Simulation summary

compound  case  functional  remark  stable charge with the Fermi level at the VBM of Si [e]  stable charge with the Fermi level at the CBM of Si [e]
O vacancy near the interface of ZrO$_{2}$/SiO$_{2}$ on Si(001)  1.8 Å into amorphous ZrO$_{2}$ from interface 3 (the second SiO$_{2}$/ZrO$_{2}$ interface), site bonded to 3 Zr  TASK  one site in one model; shallow levels aren't counted; a lower structure may be missing  2  1